F6FeK2Mg (C2/m) by DFT (PBE) => G_Hill 26.71 GPa, Young's modulus E in the Hill approximation 68.63 GPa, highest spin moment of any atom 3.395 μB, Poisson's ratio ν_H in the Hill approximation 0.285, aggregate compressional wave velocity V_P 5.267 km s⁻¹, speed of sound (shear waves, polycrystal) 2.890 km s⁻¹
S2Se3TeZr3 (R3) by PET-OMAD-S (machine-learned potential) => G_Hill 20.36 GPa, Young's modulus E in the Hill approximation 48.50 GPa, elastic constant C11 96.33 GPa, elastic constant C12 19.72 GPa, elastic constant C13 6.00 GPa, elastic constant C33 26.89 GPa
1T-HfSe2 (P-3m1) by MACE-MPA-0+D3(BJ) (machine-learned potential) => G_Hill 25.81 GPa, Young's modulus E in the Hill approximation 60.51 GPa, elastic constant C11 113.8 GPa, elastic constant C12 13.48 GPa, elastic constant C13 5.66 GPa, elastic constant C33 38.25 GPa
diamond cubic Si (Fd-3m) by DFT (LDA) => G_Hill 65.85 GPa, Young's modulus E in the Hill approximation 161.0 GPa, relative energy vs. the R-3 polymorph -134.8 meV per atom [experiment: shear modulus 66.6 GPa (isotropic aggregate from single-crystal elastic constants), Young's modulus 163 GPa (single crystal, listed for {111} crack plane)]
ordered Sc0.8Al0.2N (I4/mmm) by PET-OMAD-S (machine-learned potential) => G_Hill 166.3 GPa, Young's modulus E in the Hill approximation 390.3 GPa, elastic constant C11 426.1 GPa, elastic constant C12 65.97 GPa, elastic constant C13 102.4 GPa, elastic constant C33 401.4 GPa
fcc Fe (Fm-3m) by PET-OMat-S (machine-learned potential) (remark: not the ground state) => G_Hill 99.36 GPa, Young's modulus E in the Hill approximation 227.0 GPa, elastic constant C11 165.3 GPa, elastic constant C12 76.02 GPa, elastic constant C44 168.4 GPa [experiment: Young's modulus 120 GPa (austenite (fcc), 1185 K, dynamic technique), C11 154 GPa (fcc, 1428 K), C12 122 GPa (fcc, 1428 K), C44 77 GPa (fcc, 1428 K); Fe (Im-3m): shear modulus 81.4 GPa (293 K)]
I3Sb (P-31m) by PBE+D3(BJ) => G_Hill 6.43 GPa, Young's modulus E in the Hill approximation 16.25 GPa, elastic constant C11 27.66 GPa, elastic constant C12 8.13 GPa, elastic constant C13 4.49 GPa
AgCs2I6Y (Fm-3m) by AM05 => G_Hill 6.27 GPa, Young's modulus E in the Hill approximation 16.88 GPa, elastic constant C11 25.56 GPa, elastic constant C12 14.78 GPa, elastic constant C44 6.93 GPa
CsH6MnRb (F-43m), at the lattice parameters of CsKMnH6 by PET-OMat-S+D3(BJ) (machine-learned potential) => G_Hill 5.42 GPa, Young's modulus E in the Hill approximation 14.74 GPa, elastic constant C11 24.51 GPa, elastic constant C12 13.99 GPa, elastic constant C44 5.53 GPa
MgO5Zr2 (Cmcm) by rigid-ion Morse (force field) => G_Hill 68.70 GPa, Young's modulus E in the Hill approximation 180.5 GPa, Poisson's ratio ν_H in the Hill approximation 0.314, aggregate compressional wave velocity V_P 7.666 km s⁻¹, speed of sound (shear waves, polycrystal) 3.993 km s⁻¹, Debye temperature derived from elastic moduli 554.4 K
S2Sr (I4/mcm) by DFT (PBEsol) => G_Hill 31.05 GPa, Young's modulus E in the Hill approximation 78.27 GPa, elastic constant C11 87.54 GPa, elastic constant C12 54.90 GPa, elastic constant C13 28.10 GPa
La5O9Y (P3m1) by MACE-MPA-0+D3(BJ) (machine-learned potential) => G_Hill 33.98 GPa, Young's modulus E in the Hill approximation 92.86 GPa, elastic constant C11 192.2 GPa, elastic constant C12 125.6 GPa, elastic constant C13 81.97 GPa, elastic constant C33 127.0 GPa
Ce3SnO8 (C2/m) by DFT (PBEsol) => G_Hill 61.32 GPa, Young's modulus E in the Hill approximation 166.0 GPa, Poisson's ratio ν_H in the Hill approximation 0.353, aggregate compressional wave velocity V_P 6.091 km s⁻¹, speed of sound (shear waves, polycrystal) 2.900 km s⁻¹
ScZrCo4 (F-43m) by SevenNet-0 (machine-learned potential) => G_Hill 41.86 GPa, Young's modulus E in the Hill approximation 114.7 GPa, elastic constant C11 188.4 GPa, elastic constant C12 125.8 GPa, elastic constant C44 50.82 GPa
GaIn5P6 (Pm) by PET-OMat-S (machine-learned potential) => G_Hill 32.59 GPa, Young's modulus E in the Hill approximation 82.91 GPa
ordered ZnS0.5Se0.25Te0.25 (P1), ordered P1 structure with 58% unlike-atom pairs by PET-OMat-S (machine-learned potential) => G_Hill 27.57 GPa, Young's modulus E in the Hill approximation 71.15 GPa, highest phonon frequency at q = 0 for the cell used in the calculation 290.6 cm⁻¹, total-energy difference E − E(ordered Cm) 5.702 meV per atom